DFT results

| compound | case | theory | remark | result |
|---|---|---|---|---|
| β-Si3N4(0001) with surface densities of 6.0 nm⁻² for NH2 and 6.0 nm⁻² for NH | band of the antisymmetric N-H stretch of hydrogen-bonded NH2 bonded to Si (one mode per cell) at the reacting site after the step N-H* + Hf(MeCp)2Me(OMe) → N-Hf(MeCp)2(OMe)* + CH4, lateral cell size 1.5 nm² | r2SCAN+rVV10 | the product may have lower forms | average bond length for the stretching mode 1.011 Å; Cartesian interatomic force constant along the bond 41.8 eV/Å²; H···N hydrogen-bond length 2.11 Å |
| Si(001)-(2×1) surface covered with adsorbed chlorine | band of the symmetric Si-Cl stretch of Cl bonded to Si (mixed with the motion of the slab's own bonds; Si-Si stretch of Si bonded to three Cl and Si; one mode per cell) at the reacting site after the step SiCl2(g) + Cl* → SiCl3* (at a surface Si atom), lateral cell size 2.4 nm² | rev-vdW-DF2 | the product may have lower forms | average bond length for the stretching mode 2.051 Å |
| amorphous SiO2 with 4.1 Si-CH3 per nm² | band of the antisymmetric C-H stretch of CH3 bonded to Si (11 modes per cell), lateral cell size 1.5 nm² | r2SCAN+rVV10 | one small patch, and a learned potential made the glass | average bond length for the stretching mode 1.092 Å; Cartesian interatomic force constant along the bond 30.6 eV/Å² |